{"compound": "F-terminated monoclinic HfO2(001) (7.6 bridging F/nm²)", "system": "N atom (bonded to H and 2 C, and to Hf of the surface; donating an H bond to O) of intact adsorbed HNMe2, adsorption density 0.95 nm⁻²", "method": "r2SCAN ΔSCF on r2SCAN+rVV10 geometries", "remark": "not checked against measurements; one of several forms of this termination; the surface is metastable, as it has a lower form", "shift in N 1s binding energy relative to N bonded to H and 2 C in HNMe2 gas [eV]": 0.74, "initial-state part of the N 1s shift (relative to N bonded to H and 2 C in gaseous HNMe2) [eV]": 2.40, "final-state (screening) part of the N 1s shift (relative to N bonded to H and 2 C in gaseous HNMe2) [eV]": -1.66}